Calculated properties

alpha-Al₂O₃ [R3̄c, no. 167], Pt interstitial (Ptᵢ), charge -1, spin 1/2, about C1 symmetry, nucleus: Al with 4 O at 1.77 to 2.00 Å, 2.29 Å from the atom with the most spin; DD-PBE0 on HSE06 geometries (remark: this charge is never the stable one); quadrupole coupling eQVzz/h of ²⁷Al -11.8 MHz; net spin on the atom (in its Voronoi cell) 0.052 electrons
2H-AlN, Y–N complex (Y_Al–Nᵢ), charge +2, spin 1/2, about C1 symmetry, nucleus: Al with 4 N at 1.82 to 1.96 Å, 2.79 Å from the atom with the most spin; DD-PBE0 on HSE06 geometries; quadrupole coupling eQVzz/h of ²⁷Al 19.6 MHz; net spin on the atom (in its Voronoi cell) 0.028 electrons